We ran r²SCAN on Ir₂Ba₅O₁₀ (space group C222₁) and found that its magnetic moment is 0.00 μB/atom.
When Cu2MgO3 (space group Pmmn) is calculated with r²SCAN, the magnetic moment is 0.00 μB/atom.
We ran r²SCAN+U on Ti₄LaCa₃O₁₂ (space group Pm) and found that its magnetic moment is 0.05 μB/atom.
We ran r²SCAN on Ba2AgTeO6 (space group I4/m) and found that its magnetic moment is 0.00 μB/atom.